compound & functional & valence band offset of Ca$_{2}$Al$_{2}$O$_{5}$ with respect to HfO$_{2}$ [eV] & conduction band offset of Ca$_{2}$Al$_{2}$O$_{5}$ with respect to HfO$_{2}$ [eV] \\
\hline
brownmillerite-type dicalcium aluminate (010)/tetragonal hafnium oxide (100) heterojunction & r2SCAN+rVV10 with HSE06 band edges & 0.42 & -0.60 \\